Calculated properties

Crystal	Symmetry	Case	Method	Result
tetragonal ZrNi₄Sb₂	P4₂/mnm	-	LDA	magnetic moment per atom 0.00 μB/atom
Heusler Ru₂TiAl	-	(210) slab	r2SCAN	WF 4.13 eV
tetragonal CsSnTe₂	I4/mcm	-	r2SCAN+rVV10	magnetic moment per atom 0.00 μB/atom
CaO2	C2/c	-	r2SCAN+rVV10	cell volume per atom 12.5 Å3/atom
monoclinic Rb₂Sb₄O₁₁	C2/m	-	HSE06	computed electronic band gap 3.86 eV
tetragonal TiPd₄Zn₃	I4/mmm	(112) slab	r2SCAN	surface energy γ 1.70 J/m²
Pd2Cu10AgAu11	P4/mmm	(001) surface	r2SCAN	surface energy γ 0.92 J/m²
Cd6Si2As5Cl5	C2	-	r2SCAN	cell volume per atom 25.6 Å3/atom